First-principles data

[hybrid DFT (HSE06)] c-boron nitride, pair made of the B vacancy and a H interstitial, charge 0, spin 1, about C3v symmetry, nucleus: B with 4 N at 1.53 to 1.58 Å, 1.53 Å from the atom with the most spin, mean of 6 alike (remark: in a test radical the isotropic part was over 25% off the all-electron value): isotropic hyperfine parameter a for ¹¹B = -7.18 MHz, dipolar hyperfine coupling T of ¹¹B (A∥ = a_iso + 2T) = 1.40 MHz